Calculations on the etch step (*O)2SiF2 + HF(g) + NH3(g) → (*O)SiF3 + *OH + NH3(g) (HF breaking the Si-O back bond, with NH3 as the proton's relay) on amorphous SiO2 with 4.1 F per nm² (at the Si that starts bonded to F at 1.56, F at 1.58, O at 1.60 and O at 1.61 Å, whose 1.61 Å bond breaks, 1.45 nm² cell) with r2SCAN+rVV10 (remark: one patch of a glass that a learned potential made; one site of one small amorphous model; the saddle covers only a later part of the step; the surface is metastable, as it has a lower form) yield a change in the cell's outward dipole (at the transition state, from the surface before the step) of 0.37 e Å.